Computed values

amorphous InGaZnO4 (cooled at 270 K/ps), Zn atom (with a share of the trapped electrons; neighbours O at 1.95, 1.97 and 2.01 Å; nearest metal Ga at 2.56 Å; 1.66 Å from the defect) at an O vacancy (charge 0; the missing O was bonded to 1 In, 1 Ga and 2 Zn; nearest metals Zn at 1.7 Å, Zn at 1.7 Å, Ga at 1.7 Å, In at 2.4 Å and In at 3.4 Å) by r²SCAN ΔSCF (remark: not checked against measurements; a learned potential made the glass; includes a lasting rearrangement of the glass) → core-electron binding energy shift ΔCEBE of Zn 2p from the Zn mean in the defect-free film -0.38 eV